Simulation summary

PBEsol predicts that Ag3VS3Se (R3m) has an elastic constant C13 of 23.23 GPa, an elastic constant C33 of 36.35 GPa, an elastic constant C44 of 16.07 GPa, an isotropic Poisson ratio (VRH) of 0.322, a longitudinal wave velocity of the polycrystalline aggregate of 3.173 km s⁻¹ and a polycrystalline transverse sound velocity of 1.625 km s⁻¹.

LDA gives ZnSn₂MgSe₄ (P4̄2m, No. 111) (remark: doubtful: it includes the strain energy of another functional's geometry) a ΔEf of -0.43 eV atom⁻¹.

HSE03 gives MoHfSi₂C₄ (P3m1, No. 156) (under biaxial strain of +2% in the (0001) plane) a calculated energy band gap of 0.00 eV.

HSE12s predicts that CuPt-ordered GaAlAs2 (R3m) (-0.75% biaxial strain in the (0001) plane) has a calculated minimum vertical band gap of 1.934 eV.

r2SCAN predicts that Sc₂S₂Te (Immm, No. 71) (under biaxial strain of +4.5% in the (100) plane) (remark: without LO-TO splitting) has an ω_max(Γ) of 293 cm⁻¹.

LDA gives CdZn3STe3 (R3m) a mh* (harmonic average over directions) of 0.193 m_0, a Voigt–Reuss–Hill shear modulus of 23.76 GPa, a Hill-averaged Young's modulus of 62.64 GPa, an elastic constant C11 of 93.07 GPa and an elastic constant C12 of 39.24 GPa.

optB88-vdW predicts that TiCuAl6 (P4/mmm) (remark: doubtful: it includes the strain energy of another functional's geometry) has a ΔEf of -0.17 eV atom⁻¹.

r2SCAN+rVV10 predicts that Al₂B (P3̄m1, No. 164) has a DOS within ~0.2 eV of EF of 0.250 states/eV per atom.

rVV10 gives PdSe₂Br₆ (P1̄, No. 2) (at 1 GPa) a lowest zone-center optical phonon frequency (negative if imaginary) of 42.43 cm⁻¹.

MS0 gives Cd2Zn3S3Se2 (R3m) a V/N of 23.2 Å3/atom.

WC gives InAu₂Y₃ (P4/mmm, No. 123) (ε_biax = +2% in the (100) plane, all other strains zero) a DOS within ~0.2 eV of EF of 0.696 states/eV per atom, an E_strain of 10.78 meV per atom and a mean biaxial stress (tension positive) of 3.387 GPa.

r2SCAN+D4 predicts that CaBaOS (P6₃mc, No. 186) (remark: doubtful) has a mh* (harmonic average over directions) of 2.923 m_0.

HISS gives Ni₅Mn (Cmmm, No. 65) (applied [100]–[010] shear of +3.38%) a calculated energy band gap of 0.00 eV.

r2SCAN+D3(BJ) predicts that BiZnI (Cmcm, No. 63) (+1.6% uniaxial strain parallel to [001]) has a lowest zone-center optical phonon frequency (negative if imaginary) of 13.38 cm⁻¹.

PET-MAD-S 1.6 (machine-learned potential) predicts that IrLiRb₂Cl₆ (I4/m, No. 87) (remark: doubtful; without LO-TO splitting) has an ω_max(Γ) of 340 cm⁻¹.

PET-OMat-S (machine-learned potential) gives SnAu₃Sb₂ (I4/mmm, No. 139) (remark: without LO-TO splitting) an ω_max(Γ) of 135 cm⁻¹.

r2SCAN+D3(BJ) gives MoTiWS₆ (P3m1, No. 156) a ΔEf of -1.15 eV atom⁻¹.

r2SCAN gives SbGa₂NAs₂ (Imm2, No. 44) a DOS within ~0.2 eV of EF of 0.286 states/eV per atom.

r2SCAN predicts that Sn₂Ge₃Se₂S₃ (Cm, No. 8) has a mh* (harmonic average over directions) of 0.197 m_0 and a highest zone-center phonon frequency of the computed cell of 259.4 cm⁻¹.

PBEsol gives Pt₂PdSrO₆ (Cmmm, No. 65) a DOS within ~0.2 eV of EF of 0.183 states/eV per atom.

PBEsol predicts that Si3Ge11 (R3m) (remark: without LO-TO splitting) has an ω_max(Γ) of 396 cm⁻¹.

LDA gives Pb₅S₄Se (C2/m, No. 12) a calculated energy band gap of 0.00 eV.

rVV10 predicts that SeP₂O₆F₂ (P3̄, No. 147) has an elastic constant C13 of 15.36 GPa, an elastic constant C33 of 30.73 GPa, an elastic constant C44 of 18.12 GPa and an isotropic Poisson ratio (VRH) of 0.186.

LDA gives Cu2SnSb (R-3m) (on the lattice of Au2SnSb) a DOS within ~0.2 eV of EF of 0.496 states/eV per atom and an average Fermi velocity of 8.349 10⁵ m/s.